DFT results

Calculations on the reaction Zn(CH3CN)* + 2 Cl* → Zn vacancy + ZnCl2(CH3CN)(g) at a top Zn atom (originally bonded to 4 Cl) on (100) face of ZnCl₂ in the δ phase (cell area 1.82 nm²) with rev-vdW-DF2//r2SCAN+rVV10 (remark: not checked against measurements) yield a desorption energy of the volatile etch product of 2.09 eV.
With LAK on r2SCAN geometries, we obtain for an O atom (bonded to 2 Ga and 1 Zn; 2.57 Å from the defect) at an O vacancy holding one H (charge +1; as H on metal; the missing O was bonded to 1 Ga and 2 Zn; nearest metals Ga at 1.7 Å, Zn at 2.0 Å, Ga at 3.0 Å, Zn at 3.1 Å and Ga at 3.7 Å) in low-density amorphous InGaZnO₄ (5.53 g/cm³) (remark: such values missed their lab check; a learned potential made the glass; the sign means little, as η is near 1) a ¹⁷O quadrupolar coupling constant C_Q of -4.03 MHz.
With r2SCAN+rVV10, we obtain for the reaction SiMe3(NMe2) → C5H14NSi* + H* (by C-H scission; SiMe3(NMe2) = (dimethylamino)trimethylsilane) on disordered RuO₂ adlayer on Ru(0001) with surface OH coverage of 3.8 per nm² (model of native RuOx on Ru) (supercell area of 1.57 nm²) (remark: one patch of a glass that a learned potential made) a r(H–O) for the bond formed, product structure of 1.00 angstrom and a r(C–O) for the bond formed, product structure of 1.49 angstrom.
With r²SCAN, we obtain for F at the Σ5 (310)[001] symmetric tilt grain boundary in bcc Mo (1.27 at/nm² of solute) (remark: this method missed its lab check) an energy change on moving the solute from its most stable bulk Mo site to the most stable segregation site (negative if bound) of -2.37 eV.
Calculations on the reaction RuCpEt(CO)2 → Ru(C5H5)Et(CO)* + CO (RuCpEt(CO)2 = dicarbonyl(cyclopentadienyl)(ethyl)ruthenium) on amorphous Ta2O5 with 4.7 OH per nm² (1.27 nm² cell) with r2SCAN+rVV10 (remark: this method missed its lab check on barriers; one patch of a glass that a learned potential made; the saddle may be that of another motion; the slab has a lower form) yield a surface reaction barrier starting from the adsorbed state of 2.16 eV and an apparent barrier (transition state vs. separated reactants) of 1.01 eV.
Calculations on (La_Hf, V_O) defect pair at the 180° domain wall parallel to (100) in the polar orthorhombic Pca2₁ phase of HfO₂ (tetragonal mode preserved across the wall, polar layers in registry, charge state +1, defect pair at (0, 0, 0) and (0.25, -0.25, 0.25) in the nonpolar parent cell, 3-fold coordinated O site, one pair per 51 Å² of wall, wall motion with O remaining inside its cation tetrahedron) with r2SCAN+rVV10 (remark: not checked against measurements; depends on the cell's width) yield an intrinsic domain-wall motion barrier (no defect) for the same wall area of 0.308 eV.
Calculations on interstitial O (Oᵢ) in bixbyite In₂O₃ (charge +2, atom: In with 5 O at 2.06 to 2.20 Å, 4.3 Å from the defect) with r2SCAN ΔSCF (remark: such values missed their lab check, which had only other elements) yield an In 3d core-level shift relative to the same site in the perfect crystal of 0.92 eV, an In 3d XPS chemical shift vs. the mean of all indium sites in the defect-free crystal of 0.93 eV, an initial-state In 3d binding-energy shift with respect to the corresponding site in the pristine crystal of 0.96 eV and a final-state contribution to the In 3d core-level shift relative to the same site in the perfect crystal of -0.04 eV.
With RPBE//rev-vdW-DF2, we obtain for the bond scission of adsorbed CH₃CHOH that gives CH₂CHOH* and H* on ruthenium (0001) (remark: not checked against measurements) a reaction energy with each species adsorbed separately of -0.20 eV.
With optB88-vdW//rev-vdW-DF2, we obtain for CH₂* → CH* + H* on Ir(111) already carrying 5.8 × 10¹⁴ I adatoms/cm² (A = 1.03 nm²) (remark: not checked against measurements; an adsorbed state may be short-lived) a reaction energy with each species adsorbed separately of -0.58 eV.
Calculations on undoped tetragonal ZrO₂ (P42/nmc) with charge-uncompensated vacancies on 1.56% of O sites (clamping: polar-phase (001) plane at -2% biaxial strain, orientation: lowest in energy for this phase, cell: Zr₃₂O₆₃) with GGA-PBEsol (remark: not checked against measurements) yield a short lattice constant of the pseudocubic cell of 4.950 angstrom, an intermediate pseudocubic lattice parameter of 5.104 angstrom and a largest pseudocubic lattice parameter of 5.150 angstrom.
With RPBE//r2SCAN+rVV10, we obtain for the etch reaction Co(s) + PF3(g) → Co(PF3)(g) of solid cobalt (space group P63/mmc) (remark: only r2SCAN+rVV10 has a lab check's verdict; another spin state is close in energy) an overall reaction energy per removed atom of 3.16 eV.
Calculations on a Zr-on-Si substitution (Zr_Si) in alpha-quartz SiO₂ (charge -1, spin 1/2, about C2 symmetry, nucleus: Si with 4 O at 1.58 to 1.63 Å, 3.21 Å from the atom with the most spin, mean of 2 alike) with PBEsol on HSE06 geometries (remark: a lower, rearranged state exists) yield a Voronoi spin population of the atom of 0.009 electrons.
With HSE, we obtain for a Pt-on-Zr substitution (Pt_Zr) in monoclinic ZrO₂ (space group P2₁/c) (most favourable atomic arrangement for each defect charge) (remark: the supercell may bias an open shell's anisotropy; not checked against measurements) a slope of defect formation energy vs. (001) biaxial tensile strain, charge state +1, Fermi level at VBM of 147 meV/% and a formation energy strain slope, uniaxial tension ∥ [100], q = +1, EF − E_VBM = 0 of 21 meV/%.
Calculations on the gas-phase dissociation SnCl4(py) → SnCl4 + pyridine (py: pyridine) with ωB97M-V//ωB97X-D3(BJ) (remark: not checked against measurements) yield a ΔE_diss(0 K) of 0.66 eV.
With r2SCAN+rVV10, we obtain for wurtzite Al₀.₈₃Sc₀.₁₇N doped with 2.08% Gd on the cation sites (zero pressure, one Al₃₉Sc₈GdN₄₈ SQS) a mean in-plane Born effective charge of Al (plane normal to c) of 2.59 e, a mean Z*∥(Al), parallel to c of 2.73 e, a mean in-plane Born effective charge of Gd (plane normal to c) of 3.17 e, a mean Z*∥(Gd), parallel to c of 3.19 e, a mean in-plane Born effective charge of Sc (plane normal to c) of 2.98 e and a mean Z*∥(Sc), parallel to c of 3.19 e.
With ωB97M-V//r2SCAN+rVV10, we obtain for BCl3 adsorbed on amorphous Si₃N₄, surface groups: 4.3 NH₂/nm² + 4.3 NH/nm² (supercell area of 1.16 nm²) (remark: not checked against measurements; includes a surface proton's move; one patch of a glass that a learned potential made; the slab has a lower form) an adsorption energy for molecular (undissociated) adsorption, negative if favorable of -1.88 eV.
With r2SCAN-D4//ωB97X-D3(BJ), we obtain for the gas-phase dissociative ionization e⁻ + SiMe3(NCO) → SiMe3⁺ + NCO + 2 e⁻ (remark: not checked against measurements) a thermochemical threshold at 0 K of 11.44 eV.
With LDA, we obtain for an anatase TiO₂ supercell of 8 formula units with 2 Ti replaced by Al and 1 O vacancy (lowest arrangement found, (101) film at +2% biaxial strain, space group P-1, the ideal anatase cell's axes) (remark: not checked against measurements; for one orientation of the dopants) a unit cell parameter a of 3.332 angstrom, a lattice constant b of 3.649 angstrom, a length of lattice vector c of 10.360 angstrom, a formula unit volume Vfu of 30.51 Å3 and a maximum deviation of the cell angles from 90° of 13.2 degrees.
With HSE06+rVV10 on r2SCAN+rVV10 geometries, we obtain for one Mn atom on free-standing monolayer 1T-PtSe2 with two Se vacancies, one in each face and as close as they can be (where it lands, in a periodic sheet of 46 atoms) a HOMO energy referenced to vacuum at the atom-bearing face of -5.63 eV and a lowest unoccupied molecular orbital (LUMO) energy with respect to the vacuum on the atom's side of the sheet of -4.57 eV.
With LAK + Boltzmann transport with a constant relaxation time, we obtain for orthorhombic Sc₆Pb₅ (space group Ibam) (r²SCAN geometry, c < a < b setting) (remark: the same calculation in r2SCAN missed its lab check on Hall coefficients for a constant mean free path; a component's sign depends on the scattering that is assumed) an ordinary RH (B ∥ a, B → 0, 295 K) of 15.4 ×10⁻¹⁰ m³/C, an ordinary RH at 295 K (H ∥ b, low-field limit, negative if electron-like) of 8.54 ×10⁻¹⁰ m³/C, a low-field ordinary RH (295 K, H ∥ c) of 2.51 ×10⁻¹⁰ m³/C and an orientation-averaged normal Hall coefficient at 295 K (low field, negative for n-type conduction) of 8.81 ×10⁻¹⁰ m³/C.
With scalar-relativistic r2SCAN, we obtain for the phosphorus–technetium neutral-atom pair in isolation (lowest state found, E_int/Vnn, with Vnn the nuclear repulsion energy) (remark: not checked against measurements; r2SCAN's free Tc atom has a configuration that isn't the lowest in CCSD(T)) a ratio of the interatomic potential to the unscreened nuclear Coulomb repulsion at 0.9 Å of 0.0162, a ratio of the interatomic potential to the unscreened nuclear Coulomb repulsion at 1 Å of 0.0111, a ratio of the interatomic potential to the unscreened nuclear Coulomb repulsion at 1.1 Å of 0.00749, a ratio of the interatomic potential to the unscreened nuclear Coulomb repulsion at 1.2 Å of 0.00504, a ratio of the interatomic potential to the unscreened nuclear Coulomb repulsion at 1.3 Å of 0.00329 and a ratio of the interatomic potential to the unscreened nuclear Coulomb repulsion at 1.4 Å of 0.00199.
With GGA-PBEsol, we obtain for rock salt-type Al₀.₈₃Sc₀.₁₇N:Ga (33.3% of cations) (zero pressure, one Al₂₄Ga₁₆Sc₈N₄₈ SQS) an a lattice parameter of 4.188 angstrom.
With r²SCAN, we obtain for an In atom (bonded to 4 O and 1 H; to 5 O without the defect; 1.98 Å from the defect) at interstitial H (charge -1; as H on metal; nearest metals In at 1.8 Å, In at 2.0 Å, Ga at 2.8 Å, In at 3.0 Å and In at 3.6 Å) in amorphous In-Ga oxide (In:Ga = 1:2) (remark: such values missed their lab check, which had only other elements; a learned potential made the glass; usually not the lowest form at this charge; includes a lasting rearrangement of the glass) a C_Q(¹¹⁵In) of -178 MHz and a quadrupolar asymmetry parameter ηQ of 0.69.
With r²SCAN, we obtain for a Ga atom (bonded to 4 O; 3.98 Å from the defect) at an O vacancy (charge +2; the missing O was bonded to 1 In and 2 Ga; nearest metals In at 2.0 Å, Ga at 2.6 Å, Ga at 2.7 Å, Zn at 3.1 Å and Zn at 3.3 Å) in amorphous In-Ga-Zn oxide (In:Ga:Zn = 2:1:1) (remark: such values missed their lab check; a learned potential made the glass) a quadrupole interaction constant C_Q of the ⁷¹Ga nucleus of -24.7 MHz and a quadrupolar asymmetry parameter ηQ of 0.35.